DFT results

Formula & System & Functional & Remark & Result \\
\hline
Si vacancy near the SiO₂/relaxed Si₀.₇₅Ge₀.₂₅(001) interface & 7.9 Å from interface 1 on the Si₀.₇₅Ge₀.₂₅ side, at a site with 1 Ge and 3 Si nearest neighbours & TASK & one site in one model; the defect moves or rebonds away from this site; the same calculation in HSE06 missed its lab check & U_eff (q = 0) 0.49 eV; U_eff (q = -1) 0.33 eV \\
interstitial H near the interface of amorphous HfO2 on monolayer WS2 & 0.4 Å into the monolayer WS2 from interface 1, bonded to 1 O at charge +1, bonded to 1 Hf at charge -1 & HSE06+D3(BJ) & one site in one model; its depth differs with its charge; this method missed its lab check & U_eff (q = 0) -3.33 eV \\
oxygen vacancy close to the interface between amorphous SiO₂ and (010) β-Ga₂O₃ & 2-coordinated site (all Si) in amorphous SiO₂, 3.1 Å away from interface 1 & TASK & one site in one model; a nearby site is lower; a lower state of another sort isn't counted; the same calculation in HSE06 missed its lab check & U_eff (q = +1) -1.39 eV \\
an O vacancy near the interface of amorphous La2O3 on amorphous HfO2 & 4.9 Å into the amorphous La2O3 from interface 1, at a site bonded to 4 La & r²SCAN & one site in one model; a lower electronic state wasn't relaxed; the same calculation in HSE06 missed its lab check & U_eff (q = -1) 0.21 eV \\
interstitial O near the interface of amorphous ZrO2 on amorphous Al2O3 & 2.6 Å into the amorphous Al2O3 from interface 2, bonded to 2 Al + 1 O at charge +2, bonded to 3 Al at charge -2 & TASK & one site in one model; the same calculation in HSE06 missed its lab check & U_eff (q = +1) -0.61 eV \\
O-site N dopant in amorphous InGaZnO (In/Ga/Zn = 1/1/4) & first shell of the O site before the defect is introduced: Ga at 1.83 Å, Zn at 1.98 Å, In at 2.05 Å & HISS & a learned potential made the glass; not checked against measurements, and a related check on crystals missed; a single hole may be bound too weakly; one site in one model; includes a lasting rearrangement of the glass & effective U parameter (correlation energy) 0.09 eV \\
hydrogen interstitial close to the amorphous Y₂O₃/amorphous SiO₂ interface & depth of 3.8 Å in amorphous Y₂O₃ from interface 1, 1 O neighbor(s) in charge state +2, 3 Y neighbor(s) in charge state -1 & HSE06 & one site in one model; includes a wider rearrangement of the stack; the H stays a proton, with its electrons on the stack's own atoms; not converged with the cell's size; a charge may be bound only by the small cell; its depth differs with its charge; this method missed its lab check & U_eff (q = +1) 3.45 eV \\
a Si vacancy near the interface of SiO2 on 4H-SiC(1-100) & 1.1 Å into the 4H-SiC from interface 2, at a site bonded to 3 C + 1 O & TASK & one site in one model; the defect moves or rebonds away from this site; includes a wider rearrangement of the stack; its rebonding leaves an atom further out short of a bond; a broken-symmetry spin state; the same calculation in HSE06 missed its lab check & U_eff (q = 0) -0.47 eV; U_eff (q = -1) 0.73 eV \\
V_O defect in the interface region of Al₂SiO₅ on GaN(0001) & 5.0 Å deep in amorphous Al₂SiO₅, from the Ga-face GaN(0001) interface (no. 1), at a site with bonds to 2 Al and 1 Si & HISS & one site in one model; not converged with the cell's size; a lower structure may be missing; the same calculation in HSE06 missed its lab check & U_eff (q = +1) -1.47 eV \\
oxygen vacancy near the interface of germanium (001) with Al₂O₃ & within the amorphous Al₂O₃ layer, 6.0 Å from its boundary with the upper (001) face of Ge (interface 1), bonded neighbors of the site: 3 Al & HISS & one site in one model; includes a wider rearrangement of the stack; not converged with the cell's size; a lower structure may be missing; the same calculation in HSE06 missed its lab check & U_eff (q = +1) -2.41 eV \\
single oxygen vacancy near the interface between (100)-oriented orthorhombic HfO₂ and the amorphous Al₂O₃ beneath it & 2.8 Å from interface 2 on the orthorhombic HfO₂ side, site coordinated by 4 Hf & HSE06 & one site in one model; a nearby site is lower; a lower state of another sort isn't counted; this method missed its lab check & U_eff (q = +1) -0.08 eV \\
O at an interstitial site in amorphous In-Ga oxide (In:Ga = 1:2 at. ratio) & site whose relaxed q = 0 state is a peroxy group, bonds in Å: first O to Ga 1.95 and In 2.18, second O to In 2.14 and 2.15 & HSE06 (relaxed in HSE06) & a learned potential made the glass; not checked against measurements, and a related check on crystals missed; one site in one model; includes a lasting rearrangement of the glass & effective U parameter (correlation energy) -1.49 eV \\
H interstitial near the amorphous Al₂O₃/bixbyite In₂O₃(001) interface & site 2.6 Å deep in the bixbyite In₂O₃ from interface 2, bound to 1 O (charge +1) or to 1 In (charge -1) & HSE06 & one site in one model; this method missed its lab check & U_eff (q = 0) -3.25 eV \\
interstitial H near the interface of Si4O5N2 on Si(001) & 0.0 Å into the amorphous Si4O5N2 from interface 1, bonded to 1 Si at charge +1, bonded to 1 Si at charge -1 & TASK & one site in one model; includes a wider rearrangement of the stack; its rebonding leaves an atom further out short of a bond; not converged with the cell's size; the same calculation in HSE06 missed its lab check & U_eff (q = 0) 0.29 eV \\
near-interface N_O in an a-HfO₂/a-In₃GaZn₂O₈ stack & mixed Ga/Hf/Zn coordination (1/1/1), 0.5 Å inside a-In₃GaZn₂O₈ from interface 1 & TASK & one site in one model; includes a wider rearrangement of the stack; not converged with the cell's size; the same calculation in HSE06 missed its lab check & U_eff (q = +2) -0.82 eV; U_eff (q = +1) -0.73 eV \\
Ga vacancy near the SiO₂/Al₀.₂₅Ga₀.₇₅N interface, polar faces & site 5.8 Å inside Al₀.₂₅Ga₀.₇₅N from interface 1, where the metal face (0001) of Al₀.₂₅Ga₀.₇₅N meets SiO₂, with 4 N nearest neighbours & HSE06 & one site in one model; the defect moves or rebonds away from this site; includes a wider rearrangement of the stack; not converged with the cell's size; an unsure charge correction; this method missed its lab check & U_eff (q = +3) 0.97 eV \\